DFT results

perturbation theory (r²SCAN) predicts that WNbCsTe4 in Pbcm (temperature: 600, bands: hse06, carriers: holes, doping: 19) has an ion-clamped dielectric constant passed to AMSET of 10.7.
perturbation theory (r²SCAN) predicts that Pb8S11 in C2 (temperature: 300, bands: hse06, carriers: holes, doping: 19) has an ion-clamped dielectric constant passed to AMSET of 11.6.
perturbation theory (r²SCAN) gives Te8S in C2 (temperature: 900, bands: hse06, carriers: electrons, doping: 19) an ion-clamped dielectric constant passed to AMSET of 23.7.
perturbation theory (r²SCAN) predicts that AgInTe2 in I-42d (temperature: 900, bands: hse06, carriers: holes, doping: 19) has an ion-clamped dielectric constant passed to AMSET of 9.7.